First-principles data

* otherwise Cl-covered Si(001)-2×1, reaction Si3H8(g) → Si2H5* + SiH3* (dissociative adsorption) at the two atoms of one dimer (bare Si and bare Si), 2.36 nm² cell: r2SCAN+rVV10 Si-Si distance at the transition state (a bond that the reaction forms, shorter of two) 2.84 Å, Si-Si distance at the transition state (a bond that the reaction forms, longer of two) 3.20 Å, Si-Si distance at the transition state (a bond that the reaction breaks) 2.48 Å
* low-density amorphous InGaZnO4 (4.75 g/cm³), In atom (bonded to 4 O; 3.45 Å from the defect) at interstitial H (charge +1; as a hydroxyl; nearest metals Zn at 2.4 Å, Zn at 2.4 Å, Ga at 2.7 Å, In at 2.9 Å and Zn at 3.4 Å): HSE06 on r2SCAN geometries (remark: such values missed their lab check, which had only other elements; a learned potential made the glass) ¹¹⁵In nuclear quadrupole coupling constant (C_Q) 165 MHz